{"formula": "zinc-blende HgSe", "sg": "F-43m", "case": "(210) surface", "xc": "r²SCAN+rVV10", "remark": "perhaps lowered by a distortion", "surface energy [J/m2]": 0.3}
{"formula": "MgCoCrS4 (magnesium cobalt chromium sulfide)", "sg": "Imma, No. 74", "case": "(001)-oriented surface", "xc": "r2SCAN meta-GGA", "remark": "may be polar", "surface energy [J/m2]": 0.8}
{"formula": "Cu2GeTe3", "sg": "Pnma", "case": "(001) surface", "xc": "r2SCAN meta-GGA", "surface energy [J/m2]": 0.3}
{"formula": "chlorofluoromethane", "sg": "P21, No. 4", "case": "(001)-oriented surface", "xc": "r²SCAN+rVV10", "surface energy [J/m2]": 0.1}
{"formula": "PSe", "sg": "P21/c, No. 14", "case": "(10-2)-oriented surface", "xc": "r²SCAN+rVV10", "surface energy [J/m2]": 0.1}
{"formula": "GeSeS", "sg": "Cc, No. 9", "case": "(20-1)-oriented surface", "xc": "r2SCAN meta-GGA", "surface energy [J/m2]": 0.2}
{"formula": "GeIrTe", "sg": "P213", "case": "(110) surface", "xc": "r²SCAN+rVV10", "surface energy [J/m2]": 1.0}
{"formula": "Mg8GeSb", "sg": "Pmmm, No. 47", "case": "(012)-oriented surface", "xc": "r²SCAN+rVV10", "surface energy [J/m2]": 0.7}
{"formula": "Ca6Al4Sb7As", "sg": "Pm, No. 6", "case": "(001)-oriented surface", "xc": "r2SCAN meta-GGA", "remark": "may be polar", "surface energy [J/m2]": 0.6}
{"formula": "hexagonal manganese telluride", "case": "(11-22)-oriented surface", "xc": "r²SCAN+rVV10", "remark": "may be polar", "surface energy [J/m2]": 0.9}
{"formula": "germanium ditelluride", "sg": "I41/acd, No. 142", "case": "(112)-oriented surface", "xc": "r2SCAN meta-GGA", "surface energy [J/m2]": 0.2}
{"formula": "MnFeGe2", "sg": "P21", "case": "(10-2) surface", "xc": "r2SCAN meta-GGA", "surface energy [J/m2]": 1.1}
{"formula": "TlCu3In6SiTe13", "sg": "P1, No. 1", "case": "(011)-oriented surface", "xc": "r²SCAN+rVV10", "surface energy [J/m2]": 0.5}
{"formula": "Zn(OH)2·H2O", "sg": "P31c", "case": "(21-30) surface", "xc": "r2SCAN meta-GGA", "remark": "perhaps lowered by a distortion", "surface energy [J/m2]": 0.4}
{"formula": "Th5SnO12", "sg": "Pca21", "case": "(110) surface", "xc": "r2SCAN meta-GGA", "surface energy [J/m2]": 1.9}
{"formula": "MgSnP2 (magnesium tin phosphide)", "sg": "I-42d, No. 122", "case": "(100)-oriented surface", "xc": "r²SCAN+rVV10", "surface energy [J/m2]": 1.0}
{"formula": "LiGa2Ge2", "sg": "I-42d", "case": "(001) surface", "xc": "r2SCAN meta-GGA", "surface energy [J/m2]": 0.7}
{"formula": "LuScPdB3C3Bi", "sg": "R3, No. 146", "case": "(01-15)-oriented surface", "xc": "r2SCAN meta-GGA", "surface energy [J/m2]": 1.5}
{"formula": "CuIrTe2 (copper iridium telluride)", "sg": "P-3m1, No. 164", "case": "(0001)-oriented surface", "xc": "DFT (PBEsol)", "surface energy [J/m2]": 0.5}
{"formula": "Al2SnSe (aluminum tin selenide)", "sg": "I-42d, No. 122", "case": "(102)-oriented surface", "xc": "r2SCAN meta-GGA", "surface energy [J/m2]": 0.6}
{"formula": "Be2Ga2O5 (beryllium gallium oxide)", "sg": "Ima2, No. 46", "case": "(100)-oriented surface", "xc": "r2SCAN meta-GGA", "surface energy [J/m2]": 1.1}
{"formula": "Ni4AlSi3 (nickel aluminum silicide)", "sg": "R3, No. 146", "case": "(11-23)-oriented surface, spin-paired calculation", "xc": "r2SCAN meta-GGA", "surface energy [J/m2]": 1.2}
{"formula": "Ba2CdTe4 (barium cadmium telluride)", "sg": "Pc, No. 7", "case": "(212)-oriented surface", "xc": "r²SCAN+rVV10", "surface energy [J/m2]": 0.5}
{"formula": "Mg4VO5 (magnesium vanadium oxide)", "sg": "I4/mmm, No. 139", "case": "(001)-oriented surface", "xc": "r²SCAN+U", "remark": "may be polar", "surface energy [J/m2]": 1.2}